{"formula": "zinc-blende gallium antimonide", "case": "Er atom occupying a Ga lattice site", "xc": "hybrid DFT (HSE06)", "Er–Sb nearest-neighbour bond length for charge 0 [Å]": 2.92, "Δr(Er) from the lattice site, q = 0 [Å]": 2.27}